Calculated properties

crystal  space group  system  functional  remark  gallium-69 hyperfine parameter along the principal axis of weakest coupling [MHz]  middle principal value of A(⁶⁹Ga) by magnitude [MHz]  gallium-69 hyperfine parameter along the principal axis of strongest coupling [MHz]
hexagonal gallium nitride  -  Pt_i defect, charge +1, spin 1/2, about C1 symmetry, nucleus: Ga with 4 N at 1.90 to 1.95 Å, 3.6 Å from the atom with the most spin  hybrid DFT (HSE06)  the isotropic part lacks core polarization  -27.0  -30.9  -32.4
beta-gallium(III) oxide  C2/m, #12  Sr_Ga defect, charge 0, spin 1/2, on the Ga site with 6 O at a mean 2.00 Å, about C1 symmetry, nucleus: Ga with 4 O at 1.81 to 1.90 Å, 1.9 Å from the atom with the most spin  hybrid DFT (HSE06)  a lower, rearranged state exists; the isotropic part lacks core polarization  -58.9  -61.4  -63.8